Calculated properties

CsCl-type RuSi in Pm3̄m, no. 221, -2% biaxial strain in the (001) plane by DFT (PBEsol) (remark: doubtful) -> N(E) within ~0.2 eV of E_F 0.114 states/eV per atom
monoclinic Pt₃S₂Se₄ in C2/m, no. 12 by rev-vdW-DF2 -> N(E) within ~0.2 eV of E_F 0.163 states/eV per atom
tetragonal intermetallic TiTaRu₂ in P4/mmm, no. 123 by AM05 -> N(E) within ~0.2 eV of E_F 0.771 states/eV per atom, avg. Fermi velocity v_F 3.451 10⁵ m/s
cubic Rb3Bi in Fm-3m, +1.6% uniaxial strain along [110], other dimensions held by RPBE -> N(E) within ~0.2 eV of E_F 0.051 states/eV per atom, E_strain 0.860 meV/atom, σ_uniaxial (tensile > 0) 0.263 GPa